Within HSE06 + spin-orbit coupling, p-type conduction in AsTeSe<sub>3</sub> (space group P2<sub>1</sub>/m) is found to have a Seebeck coefficient at 600 K and a carrier concentration of 1e+18 cm⁻³ of 5 μV/K and a Seebeck coefficient at 600 K and a carrier concentration of 1e+20 cm⁻³ of 4 μV/K. Within r²SCAN + spin-orbit coupling, n-type carriers in Sc<sub>2</sub>GeO<sub>5</sub> (space group C2/c) is found to have a Seebeck coefficient at 600 K and a carrier concentration of 1e+21 cm⁻³ of -95 μV/K. Electrons in Ca5Ta4O15 (space group P-3c1) was studied in r²SCAN + spin-orbit coupling, where its Seebeck coefficient at 600 K and a carrier concentration of 1e+18 cm⁻³ equals -692 μV/K, its Seebeck coefficient at 600 K and a carrier concentration of 1e+19 cm⁻³ equals -495 μV/K, its Seebeck coefficient at 600 K and a carrier concentration of 1e+20 cm⁻³ equals -305 μV/K and its Seebeck coefficient at 600 K and a carrier concentration of 1e+21 cm⁻³ equals -158 μV/K. Within HSE06 + spin-orbit coupling, holes in NaZn(SO4)F (space group C2/c) is found to have a Seebeck coefficient at 600 K and a carrier concentration of 1e+18 cm⁻³ of 788 μV/K, a Seebeck coefficient at 600 K and a carrier concentration of 1e+19 cm⁻³ of 589 μV/K, a Seebeck coefficient at 600 K and a carrier concentration of 1e+20 cm⁻³ of 392 μV/K and a Seebeck coefficient at 600 K and a carrier concentration of 1e+21 cm⁻³ of 202 μV/K. Within HSE06 + spin-orbit coupling, n-type carriers in BiSb<sub>3</sub>S<sub>6</sub> (space group P2<sub>1</sub>/m) is found to have a Seebeck coefficient at 600 K and a carrier concentration of 1e+21 cm⁻³ of -41 μV/K. Within HSE06 + spin-orbit coupling, n-type carriers in Al<sub>3</sub>Ru<sub>4</sub>B<sub>2</sub> (space group P4/mmm) is found to have a Seebeck coefficient at 600 K and a carrier concentration of 1e+18 cm⁻³ of 1 μV/K, a Seebeck coefficient at 600 K and a carrier concentration of 1e+19 cm⁻³ of 1 μV/K and a Seebeck coefficient at 600 K and a carrier concentration of 1e+21 cm⁻³ of 1 μV/K. Within r²SCAN + spin-orbit coupling, n-type carriers in beta-tin(II) pyrophosphate (space group P-1) is found to have a Seebeck coefficient at 600 K and a carrier concentration of 1e+21 cm⁻³ of -25 μV/K. Within HSE06 + spin-orbit coupling, p-type conduction in Hg<sub>5</sub>TlCl<sub>11</sub> (space group C2/m) is found to have a Seebeck coefficient at 600 K and a carrier concentration of 1e+21 cm⁻³ of 67 μV/K.